Simulation summary

With DFT-LDA, we obtain for SbI3Cl7F (P1) (remark: doubtful: it includes the strain energy of another functional's geometry) a SbI₃Cl₈–SbI₃F₈ mixing energy (P-1 endmembers as reference) of -6.250 meV atom⁻¹. With DFT-LDA, we obtain for SbI₃Cl₂F₆ (P-1) (remark: doubtful: it includes the strain energy of another functional's geometry) a SbI₃Cl₈–SbI₃F₈ mixing energy (P-1 endmembers as reference) of 28.90 meV atom⁻¹.